DFT results

r2SCAN meta-GGA run on Al1 Pd6 Sn1 in P4/mmm, tetragonal finished: average partial charge on palladium by Bader partitioning = -0.44 e, average partial charge on aluminum by Bader partitioning = 1.74 e, average partial charge on tin by Bader partitioning = 0.87 e